{"formula": "NiPt2", "sg": "P63/mmc", "xc": "DFT-r2SCAN", "density [g/cm³]": 17.55, "ΔE vs. competing phases [meV atom⁻¹]": 76, "atomization energy per atom [eV/atom]": 5.40, "D(EF) [per eV per atom]": 0.81}